- orthorhombic dimagnesium tricarbide (Mg2C3) [Pnnm], +2.25% shear strain between [001] and [010]: HISS theoretical electronic band gap 2.77 eV
- cubic ScNi4Cu [F-43m], at 2 GPa: MACE-MPA-0 (machine-learned potential) lowest optical-branch frequency at the BZ center (negative for an imaginary mode) 106.6 cm^-1
- tetragonal FrInO2 [I-42d], -2% uniaxial strain along [100]: GGA-PBEsol (remark: without LO-TO splitting) top zone-centre optical mode 663 cm^-1
- tetragonal B2PAs [P-4m2], +1.5% biaxial strain in the (100) plane: r²SCAN atomic volume 13.0 Å³/atom